First-principles data

formula; symmetry; case; theory; remark; result
Bi(SeO3)Cl; P212121; -; r2SCAN+rVV10; -; incompressibility 29 GPa
Hf2ZrCo2Si3; Cmcm; -; DFT (r2SCAN); -; "modulus of rigidity (G) 111 GPa; Young's modulus 274 GPa"
SrCa3Mg4Si8O24; P2; -; r2SCAN+rVV10; -; "modulus of rigidity (G) 76 GPa; Young's modulus 189 GPa"
MgCdZn2Te4; I-42m; -; r2SCAN+rVV10; -; net magnetization 0.00 μB/atom
WO2F; C2/c; -; Boltzmann equation in r2SCAN+U; without scattering by spins; "κ_lat anisotropy ratio (max/min) at 300 K from BTE calculations using r2SCAN with a Hubbard U correction 1.24; lowest directional κL at 300 K (r2SCAN+U, phonon BTE) 10.29 W/m-K; directionally averaged κL at 300 K (BTE, r2SCAN+U) 11.79 W/m-K; orientationally averaged lattice contribution to the thermal conductivity for a crystallite size of 50 nm at 300 K (DFT+U, r2SCAN functional) 9.3 W/m-K"
PbSb2Te4; R-3m; -; r2SCAN's bands fitted to HSE06's (with spin-orbit coupling); -; HSE06+SOC band gap of the bands used 0.09 eV
RhCu4; I4/m; (110)-oriented surface; DFT (r2SCAN); -; electron work function 4.48 eV
In5Bi2Te; I4/mcm; -; r2SCAN+rVV10, from the Fermi surface; -; mean plasma energy ħω_p 3.71 eV
LuZnAsO; P4/nmm; (102)-oriented surface; DFT (r2SCAN); -; surface formation energy 0.75 J/m^2
BaIn2Al2; I4/mmm; -; DFT (r2SCAN); -; "ρ_calc 5.25 g cm⁻³; decomposition energy ΔEd (compound minus competing phases) 7 meV per atom; cohesion energy 3.19 eV per atom; Fermi-level density of states 0.20 per eV per atom"
Ta2SbO6F; Imma; (121)-oriented surface; DFT (r2SCAN); -; surface formation energy 0.29 J/m^2
TiGeTe6; C2/m; (20-1)-oriented surface; r2SCAN+rVV10; -; surface formation energy 0.19 J/m^2
NbI3Cl; C2/m; -; TASK; -; calculated Eg,dir^TASK − Eg,fund^TASK 0.05 eV
Au2GeF8; P-1; -; r2SCAN+rVV10; -; "lattice contribution to the thermal conductivity along a at 300 K (Boltzmann transport, r2SCAN functional) 3.14 W/m-K; lattice contribution to the thermal conductivity along b at 300 K (Boltzmann transport, r2SCAN meta-GGA) 1.61 W/m-K; c-axis lattice thermal conductivity at 300 K from the Boltzmann transport equation with r2SCAN 2.36 W/m-K; MFP below which phonons contribute 50% of κ_lat at 300 K (r²SCAN, BTE) 10.7 nm; average LTC at 300 K excluding isotope scattering, from r2SCAN Boltzmann transport calculations 2.42 W/m-K; fractional four-phonon contribution to the inverse lifetime of heat-carrying phonons at 300 K from Boltzmann transport theory at the r2SCAN level 22.6 %"
ErHPo; P-6m2; -; DFT (r2SCAN); -; "modulus of rigidity (G) 51 GPa; Young's modulus 123 GPa"
NiPd2Te2; Ibam; -; DFT (r2SCAN); -; volume 18.7 Å3/atom
RuSeS; P213; -; DD-r2SCANH with spin-orbit coupling; -; calculated band gap 1.01 eV
Al2MoO6; P4_2/mnm; -; r2SCAN with independent particles and G0W0's gap, at long wavelengths; -; "long-wavelength birefringence in the independent-particle approximation 0.138; n(0) (IPA) 2.27"
CdGeAsP; I2_12_12_1; -; hybrid DFT (HSE06); -; volume 23.8 Å3/atom
defect chalcopyrite cadmium gallium telluride; I-4; temperature: 300, grain: 20, mass of: Cd, mass: 65.4; Boltzmann equation in r2SCAN, with Cd's mass set to 65.4; -; κl,avg (T = 300 K, grain size 20 nm, BTE/r2SCAN, mass of one species altered) 1.12 W/m-K
KTa2Te4; C2/m; -; r2SCAN+rVV10, from the Fermi surface; -; mean plasma energy ħω_p 1.66 eV
Sr4Ag3Mn2O4S4; Ibam; (013) surface; DFT (r2SCAN); -; surface formation energy 0.81 J/m^2
NbRh7; Fm-3m; -; linear response in PBEsol; -; electron-phonon coupling constant 0.41
AgCdInS3; Cc; -; r2SCAN+rVV10; -; net magnetization 0.00 μB/atom